compound & case & method & remark & result \\
\hline
non-crystalline In–Ga–Zn oxide with [In]:[Ga]:[Zn] = 5:1:6 & O atom (bonded to 1 In and 3 Zn at 1.96 to 2.22 Å), pristine structure from quench run 3 & HSE06 on r2SCAN geometries & such values missed their lab check; a learned potential made the glass & C_Q(¹⁷O) -1.39 MHz \\
amorphous In-Ga-Zn oxide (In:Ga:Zn = 3:1:2) & O atom (bonded to 4 In; 2.69 Å from the defect) at interstitial H (charge -1; as a hydroxyl; nearest metals Zn at 2.4 Å, Zn at 2.4 Å, In at 2.6 Å, In at 2.7 Å and In at 2.9 Å) & LAK on r2SCAN geometries & such values missed their lab check; a learned potential made the glass; the structure isn't a minimum in HSE06; it may ionize in a larger cell; metals trap two of the electrons, and in HSE06 such forms are almost never as stable as charge +1; includes a lasting rearrangement of the glass & C_Q(¹⁷O) 2.70 MHz \\
non-crystalline In–Ga–Zn oxide with [In]:[Ga]:[Zn] = 2:3:1 & O atom (bonded to 3 Ga; 3.95 Å from the defect) at interstitial H (charge -1; as a hydroxyl; nearest metals Ga at 2.3 Å, Ga at 2.4 Å, Ga at 2.5 Å, In at 2.5 Å and In at 2.8 Å) & LAK on r2SCAN geometries & such values missed their lab check; a learned potential made the glass; it may ionize in a larger cell; metals trap two of the electrons, and in HSE06 such forms are almost never as stable as charge +1 & C_Q(¹⁷O) 4.59 MHz \\
amorphous InGaZnO4 (cooled at 3 K/ps) & O atom (bonded to 2 In, 1 Ga and 1 Zn; 2.81 Å from the defect) at interstitial H (charge -1; as H on metal; nearest metals Zn at 1.6 Å, Zn at 1.9 Å, In at 2.5 Å, Zn at 2.7 Å and In at 2.8 Å) & LAK on r2SCAN geometries & such values missed their lab check; a learned potential made the glass; usually not the lowest form at this charge; includes a lasting rearrangement of the glass; the sign means little, as η is near 1 & C_Q(¹⁷O) 1.64 MHz \\
a-GaZnO (Ga:Zn = 1:5) & O atom (bonded to 1 Ga and 2 Zn; 3.26 Å from the defect) at an O vacancy (charge 0; the missing O was bonded to 1 Ga and 2 Zn; nearest metals Ga at 1.6 Å, Zn at 1.6 Å, Zn at 1.7 Å, Zn at 3.2 Å and Ga at 3.3 Å) & LAK on r2SCAN geometries & such values missed their lab check; a learned potential made the glass; the sign means little, as η is near 1 & C_Q(¹⁷O) 4.46 MHz \\
amorphous In-Ga-Zn oxide (In:Ga:Zn = 2:1:2) & O atom (bonded to 1 In and 3 Zn at 1.96 to 2.13 Å), defect-free, quenched sample 2 & DFT-r2SCAN & such values missed their lab check; a learned potential made the glass & C_Q(¹⁷O) 1.48 MHz; η (EFG) 0.82 \\
non-crystalline In–Ga–Zn oxide with [In]:[Ga]:[Zn] = 1:1:2 & O atom (bonded to 1 In and 3 Zn; 2.68 Å from the defect) at interstitial H (charge -1; as H on metal; nearest metals Ga at 1.6 Å, Zn at 2.1 Å, Zn at 3.0 Å, In at 3.2 Å and Zn at 3.3 Å) & DFT-r2SCAN & such values missed their lab check; a learned potential made the glass; usually not the lowest form at this charge; includes a lasting rearrangement of the glass & C_Q(¹⁷O) 3.72 MHz; η (EFG) 0.57 \\
amorphous In-Ga-Zn oxide (In:Ga:Zn = 3:1:1) & O atom (bonded to 3 In and 1 Ga at 1.89 to 2.44 Å), defect-free, quenched sample 1 & HSE06 on r2SCAN geometries & such values missed their lab check; a learned potential made the glass & C_Q(¹⁷O) 2.11 MHz \\
non-crystalline In–Ga–Zn oxide with [In]:[Ga]:[Zn] = 1:3:2 & O atom (bonded to 2 Ga and 1 Zn; 3.38 Å from the defect) at interstitial H (charge +1; as a hydroxyl; nearest metals Ga at 2.5 Å, Zn at 2.6 Å, Zn at 2.6 Å, Zn at 2.7 Å and Zn at 2.7 Å) & DFT-r2SCAN & such values missed their lab check; a learned potential made the glass & C_Q(¹⁷O) 5.35 MHz; η (EFG) 0.40 \\
a-InGaO (In:Ga = 3:1) & O atom (bonded to 3 In and 1 Ga at 1.92 to 2.33 Å), pristine structure from quench run 1 & HSE06 on r2SCAN geometries & such values missed their lab check; a learned potential made the glass & C_Q(¹⁷O) 1.06 MHz \\
a-InGaO (In:Ga = 1:1) & O atom (neighbours Ga at 1.82 Å (which has 4 O), In at 2.11 Å (6 O), In at 2.14 Å (5 O); 3.94 Å from the defect) at interstitial H (charge -1; as H on metal; nearest metals In at 1.8 Å, Ga at 2.3 Å, Ga at 2.9 Å, In at 3.0 Å and Ga at 3.2 Å) & DFT-r2SCAN & such values missed their lab check; a learned potential made the glass; usually not the lowest form at this charge & C_Q(¹⁷O) 4.40 MHz; η (EFG) 0.02 \\
non-crystalline In–Ga–Zn oxide with [In]:[Ga]:[Zn] = 1:2:1 & O atom (bonded to 2 In and 1 Ga; 2.70 Å from the defect) at interstitial H (charge -1; as a hydroxyl; nearest metals Ga at 2.5 Å, Ga at 2.6 Å, Ga at 2.6 Å, Ga at 2.6 Å and In at 2.6 Å) & LAK on r2SCAN geometries & such values missed their lab check; a learned potential made the glass; metals trap two of the electrons, and in HSE06 such forms are almost never as stable as charge +1 & C_Q(¹⁷O) 3.78 MHz \\
amorphous In-Ga-Zn oxide (In:Ga:Zn = 1:3:6) & O atom (bonded to 1 Ga and 2 Zn; to 1 Ga and 3 Zn without the defect; 3.33 Å from the defect) at an O vacancy (charge +2; the missing O was bonded to 1 Ga and 3 Zn; nearest metals Zn at 2.0 Å, Zn at 2.5 Å, Zn at 2.7 Å, Ga at 2.8 Å and Ga at 3.1 Å) & DFT-r2SCAN & such values missed their lab check; a learned potential made the glass; includes a lasting rearrangement of the glass & C_Q(¹⁷O) 4.54 MHz; η (EFG) 0.27 \\
non-crystalline In–Ga–Zn oxide with [In]:[Ga]:[Zn] = 1:1:4 & O atom (bonded to 3 Zn; 2.98 Å from the defect) at an O vacancy holding one H (charge -1; as H on metal; the missing O was bonded to 4 Zn; nearest metals Zn at 1.1 Å, Zn at 1.6 Å, Zn at 2.2 Å, Zn at 3.2 Å and Zn at 3.3 Å) & HSE06 on r2SCAN geometries & such values missed their lab check; a learned potential made the glass; metals trap two of the electrons, and in HSE06 such forms are almost never as stable as charge +1; includes a lasting rearrangement of the glass & C_Q(¹⁷O) 4.57 MHz \\
amorphous In2O3 & O atom (bonded to 4 In; 3.81 Å from the defect) at an O vacancy holding one H (charge +1; as H on metal; the missing O was bonded to 3 In; nearest metals In at 2.1 Å, In at 2.3 Å, In at 3.1 Å, In at 3.7 Å and In at 3.9 Å) & LAK on r2SCAN geometries & such values missed their lab check; a learned potential made the glass; includes a lasting rearrangement of the glass; the sign means little, as η is near 1 & C_Q(¹⁷O) 2.60 MHz \\
a-InZnO (In:Zn = 1:3) & O atom (bonded to 2 In and 1 Zn at 1.92 to 2.15 Å), pristine structure from quench run 1 & r2SCAN with semicore states & such values missed their lab check; a learned potential made the glass & C_Q(¹⁷O) 3.49 MHz \\
non-crystalline In–Ga–Zn oxide with [In]:[Ga]:[Zn] = 2:2:1 & O atom (bonded to 1 In, 1 Ga and 1 Zn at 1.86 to 2.11 Å), pristine structure from quench run 2 & DFT-r2SCAN & such values missed their lab check; a learned potential made the glass & C_Q(¹⁷O) 4.80 MHz; η (EFG) 0.32 \\
a-InZnO (In:Zn = 1:5) & O atom (bonded to 1 In and 2 Zn; 2.85 Å from the defect) at an O vacancy holding two H (charge +2; as one H on metal and a hydroxyl; the missing O was bonded to 3 In; nearest metals In at 2.1 Å, In at 2.2 Å, In at 2.9 Å, Zn at 3.5 Å and In at 3.6 Å) & HSE06 on r2SCAN geometries & such values missed their lab check; a learned potential made the glass & C_Q(¹⁷O) 5.36 MHz \\
a-InGaO (In:Ga = 1:5) & O atom (bonded to 2 In and 1 Ga; 2.82 Å from the defect) at interstitial H (charge -1; as H on metal; nearest metals Ga at 1.7 Å, In at 2.3 Å, Ga at 2.5 Å, In at 2.8 Å and In at 3.1 Å) & LAK on r2SCAN geometries & such values missed their lab check; a learned potential made the glass; usually not the lowest form at this charge & C_Q(¹⁷O) 4.64 MHz \\
non-crystalline In–Ga–Zn oxide with [In]:[Ga]:[Zn] = 2:1:1 & O atom (bonded to 3 In; 3.24 Å from the defect) at an O vacancy (charge +2; the missing O was bonded to 2 In and 1 Ga; nearest metals In at 2.3 Å, Ga at 2.4 Å, In at 2.4 Å, In at 2.7 Å and Ga at 3.5 Å) & LAK on r2SCAN geometries & such values missed their lab check; a learned potential made the glass; includes a lasting rearrangement of the glass & C_Q(¹⁷O) 3.26 MHz \\
non-crystalline In–Ga–Zn oxide with [In]:[Ga]:[Zn] = 4:2:3 & O atom (bonded to 2 In, 1 Ga and 1 Zn; 3.28 Å from the defect) at interstitial H (charge -1; as a hydroxyl; nearest metals In at 2.3 Å, Zn at 2.5 Å, In at 2.6 Å, Zn at 2.8 Å and In at 2.9 Å) & DFT-r2SCAN & such values missed their lab check; a learned potential made the glass; metals trap two of the electrons, and in HSE06 such forms are almost never as stable as charge +1; includes a lasting rearrangement of the glass; the sign means little, as η is near 1 & C_Q(¹⁷O) -2.09 MHz; η (EFG) 0.93 \\
non-crystalline In–Ga–Zn oxide with [In]:[Ga]:[Zn] = 4:1:1 & O atom (bonded to 1 In, 2 Ga and 1 Zn at 1.88 to 2.49 Å), pristine structure from quench run 2 & DFT-r2SCAN & such values missed their lab check; a learned potential made the glass & C_Q(¹⁷O) 4.73 MHz; η (EFG) 0.20 \\
non-crystalline In–Ga–Zn oxide with [In]:[Ga]:[Zn] = 10:1:1 & O atom (bonded to 3 In at 2.09 to 2.18 Å), pristine structure from quench run 2 & DFT-r2SCAN & such values missed their lab check; a learned potential made the glass & C_Q(¹⁷O) 5.15 MHz; η (EFG) 0.32 \\
amorphous Ga2O3 & O atom (bonded to 3 Ga at 1.87 to 1.97 Å) (the 2nd highest in coupling of 3 such), defect-free, quenched sample 2 & HSE06 on r2SCAN geometries & such values missed their lab check; a learned potential made the glass & C_Q(¹⁷O) 6.13 MHz \\
non-crystalline In–Ga–Zn oxide with [In]:[Ga]:[Zn] = 5:1:3 & O atom (bonded to 2 In, 1 Ga and 1 Zn; 2.93 Å from the defect) at interstitial H (charge -1; as a hydroxyl; nearest metals Zn at 2.3 Å, Zn at 2.6 Å, Zn at 2.6 Å, In at 2.7 Å and Ga at 3.0 Å) & LAK on r2SCAN geometries & such values missed their lab check; a learned potential made the glass; it may ionize in a larger cell; metals trap two of the electrons, and in HSE06 such forms are almost never as stable as charge +1; the sign means little, as η is near 1 & C_Q(¹⁷O) 1.57 MHz \\
a-InGaO (In:Ga = 1:2) & O atom (bonded to 1 In and 3 Ga; 3.77 Å from the defect) at interstitial H (charge +1; as a hydroxyl; nearest metals Ga at 2.4 Å, Ga at 2.5 Å, In at 2.6 Å, In at 2.9 Å and In at 3.1 Å) & HSE06 on r2SCAN geometries & such values missed their lab check; a learned potential made the glass & C_Q(¹⁷O) -2.13 MHz \\